Computed values

gaseous ZnCl2(SMe2) by PBE0-D3(BJ) → d_Zn-Cl (central atom-ligand bond) 2.129 Å, d_Zn-S (central atom-ligand bond) 2.427 Å, intrinsic atomic orbital charge on the central Zn 1.34 e, q$_{Bader}$(Zn), central atom 1.08 e
layered hexagonal polymorph of AlN (kept unbuckled) with indium on 8.33% of all metal sites (those of one basal plane filled before the adjacent plane is started), σ = 0, Al$_{44}$In$_4$N$_{48}$ supercell by HSE06 on r²SCAN+rVV10 geometries (remark: not checked against measurements) → valence band top measured from that of the wurtzite phase, using anion alignment 0.85 eV, conduction-band offset relative to the wurtzite phase, aligned at the anions 0.40 eV
wurtzite Al0.75Sc0.25N with Ga on 16.7% of the cation sites, (0001) film at +3% biaxial strain, one quasi-random Al28Sc12Ga8N48 cell, uniform polarization reversal through the layered hexagonal structure by PBEsol → half of the polarisation reversal 2P_s along the c-axis 98.9 μC/cm2
BPSG oxide with atomic ratios B/Si = 3/14 and P/Si = 2/14 (simulation cell Si$_{28}$B$_6$P$_4$O$_{75}$), reaction B-O + NH3 → B-NH2 + H-O of one molecule with one B-O bond, at a representative 1.37 Å B–O bond, attacked B coordinated by 3 O, leaving O by 1 B and 1 Si, B–O–Si angle 138° by rev-vdW-DF2 on r²SCAN+rVV10 geometries (remark: the same calculation in r2SCAN+rVV10 missed its lab check on reaction energies; the glass is a bond-switching model) → product-state energy with the free molecule plus empty glass as the zero of energy (negative = more stable) 0.33 eV
gas-phase dissociative electron attachment e⁻ + ZnMe(iPr) → ZnMe⁻ + iPr by ωB97M-V//ωB97X-D3(BJ) (remark: not checked against measurements) → thermochemical onset at 0 K 1.84 eV
near-interfacial H_i defect in an a-SiO$_2$/a-InGaZnO$_4$ stack, 4.1 Å inside a-SiO$_2$ from interface 2, coordinated by 1 O (q = +1) or 1 Si (q = -1) by HISS (remark: one site in one model; shallow levels aren't counted) → thermodynamically stable charge state for all Fermi levels in the gap of amorphous InGaZnO$_4$ 1 e
the first intermediate in the aqueous cleavage of the Ge-Ge bond of Ge(SiH3)2(OH)-GeH3 (a cluster model of SiGe) by water, 3 further explicit waters, in pure water, associative path; at this point: adduct by B3LYP-D4/C-PCM → d(Ge–Ge) for the bond to the leaving group 2.627 Å
amorphous InGaZnO$_4$ cooled from the melt at 3 K/ps, Ga atom (bonded to 4 O; 3.72 Å from the defect) at an O vacancy (charge +2; the missing O was bonded to 2 Ga and 2 Zn; nearest metals Ga at 2.1 Å, Zn at 2.2 Å, Zn at 2.3 Å, Ga at 2.3 Å and In at 3.4 Å) by HSE06 on r²SCAN geometries (remark: such values missed their lab check; a learned potential made the glass) → ⁷¹Ga quadrupole coupling constant (C_Q) 18.1 MHz
pristine α-Al$_2$O$_3$(0001), N atom (bonded to 2 C and Zr, and to Al of the surface; one of 2 alike) of intact adsorbed ZrCp(NMe2)3, adsorption density 0.73 nm⁻² by PBEsol ΔSCF on r²SCAN+rVV10 geometries (remark: its lab check passed, but had no case like this; partly dissociated, with a bond stretched by over 18%; at best metastable, as a reacted form is lower) → N 1s XPS binding energy referred to the vacuum level of the surface before adsorption and calibrated to a single measured peak 403.45 eV
3C-SiC in F-43m, Fe on C's site, charge +1, 1 unpaired electron, Fe relaxed off the site, like an interstitial beside a vacancy, no free-carrier scattering by r²SCAN + T-matrix and Boltzmann transport (remark: this method missed its lab check on dopants that give free carriers; the defect's scattering is probably a little low; leaves out scattering by the defect's spin or reorientation; may not be converged in the phonon mesh) → κ$_{lat}$(300 K) at a defect concentration of 1×10¹⁷ cm⁻³ 501 W/(m K), lattice thermal conductivity at 300 K for a defect concentration of 1 × 10¹⁸ cm⁻³ 472 W/(m K), lattice thermal conductivity κ$_l$ (300 K, 1e19 defects/cm³) 353 W/(m K), lattice heat conductivity for 1 × 10²⁰ defects per cubic centimetre at 300 K 176 W/(m K)
Si3Ge (P-4m2) with Te on 6.25% of the Ge sites (7.5×10²⁰ cm⁻³), ordered alloy, periodic array of neutral dopants, at the undoped r2SCAN lattice, no spin-orbit coupling by HSE06 on r²SCAN geometries (remark: not checked against measurements) → energy of the conduction valley at 0.33 of the way from Γ to Z relative to the band edge (undoped host) 0.179 eV, change on doping in the energy of the conduction valley at 0.33 of the way from Γ to Z relative to the band edge 0.164 eV
monoclinic HfO$_2$, molybdenum interstitial (Mo$_{\mathrm{i}}$), charge-state-specific ground-state geometry by HSE06 (remark: the supercell may bias an open shell's anisotropy; not checked against measurements) → lowest diagonal component of the elastic dipole tensor in its principal axes, for charge state +1 and a Fermi level at the valence band edge (positive if it swells the crystal) 12.1 eV, intermediate principal double-force moment of the defect (elastic dipole, positive = expansive), charge +1, Fermi level at the top of the valence band 15.8 eV, largest elastic dipole eigenvalue at charge +1, Fermi energy at the valence-band maximum (positive if the lattice expands) 25.3 eV
half-Heusler MgAuSn in F-43m, Fuchs–Sondheimer p = 0, no grain-boundary scattering, averaged over orientations by PBEsol + a Boltzmann size-effect model (remark: not checked against measurements; its bulk resistivity comes from a calculation that missed its lab check) → ρ(295 K) of a square wire, w = h = 5 nm 30.6 micro-ohm cm, ρ(295 K) of a square wire, w = h = 10 nm 18.9 micro-ohm cm, ρ(295 K) of a square wire, w = h = 20 nm 12.9 micro-ohm cm, ρ(295 K) of a square wire, w = h = 50 nm 9.35 micro-ohm cm
gaseous SiHFBr2, name: dibromofluorosilane by ωB97X-D3(BJ) → Si Hirshfeld charge 0.38 e, H Hirshfeld charge -0.05 e, F Hirshfeld charge -0.19 e, Hirshfeld charge on each Br atom -0.07 e
wurtzite AlN in P63mc, As on N's site, charge +1, spin 1/2, about C3v symmetry by HSE06 → total spin-up minus spin-down population of the Al atoms 0.15 electrons, total spin-up minus spin-down population of the As atoms 0.50 electrons, total spin-up minus spin-down population of the N atoms 0.36 electrons
amorphous phase of In-Ga-Zn-O with 5:1:3 cation stoichiometry, O atom (bonded to 3 In and 1 Zn at 2.00 to 2.22 Å), defect-free, melt-quenched sample 2 by r2SCAN (remark: such values missed their lab check; a learned potential made the glass; the sign means little, as η is near 1) → C_Q (e²qQ/h) of ¹⁷O -2.31 MHz, electric field gradient asymmetry parameter 0.92
electron-induced loss of a singly charged chlorine cation from gas-phase AlCl2(OH2) leaving neutral AlCl(OH2) and 2 free electrons by B2GP-PLYP-D3(BJ)//ωB97X-D3(BJ) (remark: not checked against measurements) → thermochemical onset at 0 K 16.38 eV
Zn$_2$SiO$_4$ glass, reaction Zn-O + H2O → Zn-OH + H-O of one molecule with one Zn-O bond, local geometry of one 1.88 Å bond selected for an energetically low transition state: target Zn linked to 5 O, outgoing O to 1 Si and 1 Zn at 145° relative to the reacting bond by r²SCAN on r²SCAN+rVV10 geometries (remark: the same calculation in r2SCAN+rVV10 missed its lab check on reaction energies; a learned potential made the glass; other bonds change too; the search is unsure in glasses with a metal; the molecule falls apart with no barrier; includes a lasting rearrangement of the glass; includes a settling of the glass itself) → product-state energy with the free molecule plus empty glass as the zero of energy (negative = more stable) -1.03 eV
Mg monomer on the bare TiN(111) surface with Ti termination by rev-vdW-DF2 (remark: the program warned about an electronic state) → nearest Ti neighbor distance in the transition-state geometry of the most favorable hop 2.77 Å, perpendicular height at the transition state for the most favourable hop, referenced to the clean surface's highest atom 2.30 Å, adatom local spin magnetic moment, magnitude, by Hirshfeld analysis at the saddle of the minimum-barrier hop 0.00 μ_B
appearance of Pt⁺ from gas-phase PtBr under electron impact (co-products: Br + 2 e⁻) by r²SCAN-D4//ωB97X-D3(BJ) (remark: not checked against measurements; includes a large, rough spin-orbit shift) → thermochemical onset at 0 K 12.17 eV
one Ir adatom on the Cu(110) surface biaxially compressed by 3% by transition-state theory on RPBE with r²SCAN+rVV10's prefactor (remark: not checked against measurements; the adatom is metastable, as it's lower once it enters or rearranges the surface; the adatom is partly embedded, or the surface buckles under it) → site-to-site jump frequency per path along the second-easiest direction at 25 °C 1.2e-27 s⁻¹, site-to-site jump frequency per path along the second-easiest direction at 100 °C 1.1e-19 s⁻¹, site-to-site jump frequency per path along the second-easiest direction at 250 °C 1.3e-10 s⁻¹, site-to-site jump frequency per path along the second-easiest direction at 400 °C 1.4e-05 s⁻¹
amorphous phase of In-Ga-Zn-O with 4:1:1 cation stoichiometry, In atom (bonded to 5 O at 2.03 to 2.22 Å), defect-free, melt-quenched sample 3 by HSE06 on r²SCAN geometries (remark: such values missed their lab check, which had only other elements; a learned potential made the glass) → QCC C_Q for In-115 151 MHz
wurtzite-structure AlN containing 8.33 at.% calcium and 8.33 at.% hafnium relative to total cations, (0001) film, +1% biaxial strain, one Al$_{40}$Ca$_4$Hf$_4$N$_{48}$ SQS, single-domain by PBEsol (remark: the same calculation in r2SCAN+rVV10 missed its lab check) → piezoelectric modulus d$_{33}$,f of a laterally clamped film along the surface normal 8.70 pm/V
gas-phase dissociative electron attachment e⁻ + Ta(NtBu) → Ta + NtBu⁻ by CCSD(T)//ωB97X-D3(BJ) (remark: not checked against measurements; an atom's spin-orbit lowering may be too small) → thermochemical onset at 0 K 5.59 eV
wurtzite AlN with Ca on 8.33% of the cation sites and Ti on 8.33% of the cation sites, stress-free, one quasi-random Al40Ca4Ti4N48 cell by PBEsol → ε$_⊥$^S (static, E ⊥ c) 9.60, static dielectric constant along c at fixed strain 12.18
F_i in a-In-Ga-Zn-O (In:Ga:Zn = 1:1:4), charge -1, as a fluoride ion, with F bonded to Zn at 2.06 Å, In at 2.16 Å, Zn at 2.48 Å by r2SCAN (remark: a learned potential made the glass) → wavenumber of the highest harmonic normal mode of the defect in a frozen host 356 cm-1, Bader charge on that F atom -0.80 e
a-SiO$_2$ slab with 4.1 surface OH per nm², reaction O-[C4H12NSi]* + Hf(OiPr)4 → O-Hf(OiPr)3* + [C4H12NSi]OiPr (Hf(OiPr)4 = tetraisopropoxohafnium) at a full inhibitor layer of bis(dimethylamino)dimethylsilane (bound by SiMe2(NMe2)2 + H* → SiC4H12N* + C2H7N; 2.1 per nm²), A = 1.45 nm², P = 10 Pa by transition-state theory on rev-vdW-DF2//r²SCAN+rVV10 (remark: not checked against measurements; an unconfirmed saddle; one patch of a glass that a learned potential made; the slab has a lower form; with estimated vibrations) → log10 of the first-order rate constant for reaction of the adsorbed species, in s⁻¹, at 250 °C -5.5
rutile GeO$_2$, vacancy on the germanium sublattice (V$_{\mathrm{Ge}}$), -1 charge state, S = 1/2, symmetry close to Cs by DD-PBE0 on HSE06 geometries (remark: the state is in doubt) → total spin-up minus spin-down population of the Ge atoms 0.00 electrons, total spin-up minus spin-down population of the O atoms 1.00 electrons
Ru in Fm-3m, Pd_Ru at the ISF on the (111) plane by r²SCAN (VASP) (remark: not checked against measurements) → segregation energy at the site closest to the fault plane (negative = bound) 0.441 eV, segregation energy at the lowest-energy site near the fault (negative = bound) -0.050 eV
amorphous phase of In-Ga-Zn-O with 1:3:2 cation stoichiometry, O atom (bonded to 1 In and 3 Zn; 3.44 Å from the defect) at interstitial H (charge -1; as H on metal; nearest metals Ga at 1.6 Å, Zn at 2.0 Å, Ga at 2.6 Å, Ga at 2.9 Å and Ga at 3.0 Å) by HSE06 on r²SCAN geometries (remark: such values missed their lab check; a learned potential made the glass; usually not the lowest form at this charge) → C_Q (e²qQ/h) of ¹⁷O -3.25 MHz
dissociation of adsorbed SiBrCl$_3$ into SiBrCl$_2$* and Cl* on Si-terminated Mo$_3$Si(110) by harmonic transition-state theory on RPBE//rev-vdW-DF2 (remark: DFT didn't follow the whole path) → log10 of the reverse rate coefficient in s⁻¹ per surface site at 300 °C, for unit coverages of the reacting species 0.0, base-10 logarithm of the reactive sticking coefficient at 300 °C -11.4
the reaction Ta(NH2)I* → TaI* + NH2* on N-terminated ε-TaN(10-11) by optB88-vdW//rev-vdW-DF2 (remark: the same calculation in rev-vdW-DF2 missed its lab check) → transition-state energy relative to the adsorbed reactant 0.68 eV